Calculated properties

- rhombohedral lithium copper oxide LiCuO₂ (R-3m): r2SCAN particle elongation (Gibbs–Wulff construction) 1, flatness of the equilibrium crystal shape 1.03, mean specific surface energy of the Wulff polyhedron 0.96 J m⁻², nanoparticle formation energy (size 5 nm) -1.188 eV/atom, degree of sphericity of the equilibrium crystal habit 0.84
- orthorhombic nickel indium oxide NiInO₃ (Pnma): r2SCAN particle elongation (Gibbs–Wulff construction) 1.01, flatness of the equilibrium crystal shape 1.16, mean specific surface energy of the Wulff polyhedron 1.33 J m⁻², nanoparticle formation energy (size 5 nm) -1.305 eV/atom, degree of sphericity of the equilibrium crystal habit 0.92
- SrNiO3 (P63/mmc): r2SCAN+U particle elongation (Gibbs–Wulff construction) 1.32, flatness of the equilibrium crystal shape 1, percentage area of the main crystallographic form in the equilibrium habit 37 %, mean specific surface energy of the Wulff polyhedron 1.09 J m⁻², nanoparticle formation energy (size 5 nm) -1.678 eV/atom, degree of sphericity of the equilibrium crystal habit 0.94
- monoclinic SbSe₂ (C2/m): r2SCAN+rVV10 particle elongation (Gibbs–Wulff construction) 1.12, flatness of the equilibrium crystal shape 1.15, percentage area of the main crystallographic form in the equilibrium habit 50 %, mean specific surface energy of the Wulff polyhedron 0.30 J m⁻², nanoparticle formation energy (size 5 nm) -0.158 eV/atom, degree of sphericity of the equilibrium crystal habit 0.88